{"formula": "polar orthorhombic (Pca2_1) Hf0.5Zr0.5O2, La on 12.5% of cation sites, Ge on 6.25% of cation sites, compensating O vacancies on 3.12% of O sites", "case": "stress-free, single Hf13Zr13La4Ge2O62 special quasirandom structure, lowest-barrier path found without constraints for polarization reversal in 32 formula units", "xc": "r2SCAN+rVV10", "V/N_cation at the transition state [Å³]": 34.61, "calculated E_gap (at the transition state) [eV]": 3.95}
{"formula": "polar orthorhombic (Pca2_1) Hf0.5Zr0.5O2, Gd on 6.25% of cation sites, Ce on 3.12% of cation sites, compensating O vacancies on 1.56% of O sites", "case": "stress-free, single Zr15Hf14Gd2CeO63 special quasirandom structure, lowest-barrier path found without constraints for polarization reversal in 32 formula units", "xc": "r2SCAN+rVV10", "remark": "4f levels left out", "V/N_cation at the transition state [Å³]": 34.22, "calculated E_gap (at the transition state) [eV]": 2.18}